NaSbO2 (space group C2/c) | DFT (r2SCAN) | mean distance d_avg of the 6 nearest atoms from the Na site: 2.586 angstrom
orthorhombic Ti6TeSe3 (space group Amm2) | hybrid DFT (HSE06) | density of states within about 0.2 eV of the Fermi energy: 0.288 states/eV per atom
MnZnSn (space group P4/nmm) | SevenNet-0 (machine-learned potential) (remark: not the ground state) | isotropic shear modulus μ (Hill approximation): 26.65 GPa | Hill Young's modulus E_H: 69.57 GPa | stiffness matrix element C11: 87.01 GPa | stiffness matrix element C12: 30.06 GPa | stiffness matrix element C13: 47.45 GPa | stiffness matrix element C33: 132.2 GPa
tetragonal InNi2Sn (space group P4/mmm) | DFT-PBEsol | direction-averaged ρλ: 11.83 10⁻¹⁶ Ω m² | in-plane ρλ product: 12.22 10⁻¹⁶ Ω m² | ρ × λ parallel to the c axis: 11.11 10⁻¹⁶ Ω m² | Poisson's ratio (Voigt–Reuss–Hill average): 0.381 | aggregate compressional wave velocity V_P: 4.283 km s⁻¹ | transverse sound velocity v_t of the polycrystalline aggregate: 1.877 km s⁻¹